First-principles data

| compound | space group | functional | result |
|---|---|---|---|
| EuAcMg<sub>2</sub> | P4/mmm | DFT-r2SCAN | sizes of spin moments (with spin-orbit coupling, Eu) 7.01 μB |
| FeTiWO6 | P42nm | r2SCAN+U | sizes of spin moments (with spin-orbit coupling, Fe) 3.47 μB |
| Na<sub>2</sub>Ag<sub>2</sub>PuTe<sub>4</sub> | C2/m | r2SCAN+rVV10 | sizes of spin moments (with spin-orbit coupling, Pu) 4.51 μB |
| V2Te3 | P-1 | DFT-r2SCAN | sizes of spin moments (with spin-orbit coupling, Te) 0.16 μB; net spin moment (with spin-orbit coupling) 4.13 μB per formula unit |
| TaMoCo<sub>4</sub> | F-43m | DFT-r2SCAN | sizes of spin moments (with spin-orbit coupling, Mo) 0.82 μB; sizes of spin moments (with spin-orbit coupling, Co) 1.79 μB; net spin moment (with spin-orbit coupling) 7.56 μB per formula unit |
| Ba<sub>2</sub>VI<sub>6</sub> | P2<sub>1</sub>/c | r2SCAN+U+rVV10 | sizes of spin moments (with spin-orbit coupling, V) 2.68 μB; net spin moment (with spin-orbit coupling) 3.00 μB per formula unit |
| AcRh<sub>2</sub>O<sub>6</sub> | P-31m | DFT-r2SCAN | sizes of spin moments (with spin-orbit coupling, Rh) 0.67 μB; sizes of spin moments (with spin-orbit coupling, O) 0.17 μB |
| Rb<sub>3</sub>U<sub>2</sub>TiS<sub>6</sub> | C2/m | r2SCAN+rVV10 | sizes of spin moments (with spin-orbit coupling, U) 2.18 μB; sizes of spin moments (with spin-orbit coupling, Ti) 1.27 μB; net spin moment (with spin-orbit coupling) 6.77 μB per formula unit |
| Sr<sub>2</sub>U(SeH)Se<sub>4</sub> | Cmc2<sub>1</sub> | r2SCAN+rVV10 | sizes of spin moments (with spin-orbit coupling, U) 1.18 μB |
| HfMn<sub>2</sub>Pt<sub>5</sub> | I4/mmm | DFT-r2SCAN | sizes of spin moments (with spin-orbit coupling, Mn) 3.96 μB |
| CdRuTeO<sub>6</sub> | P-31c | DFT-r2SCAN | sizes of spin moments (with spin-orbit coupling, Ru) 1.13 μB |
| TlIn<sub>2</sub>PuI<sub>6</sub> | R3 | r2SCAN+rVV10 | sizes of spin moments (with spin-orbit coupling, Pu) 4.76 μB; net spin moment (with spin-orbit coupling) 4.87 μB per formula unit |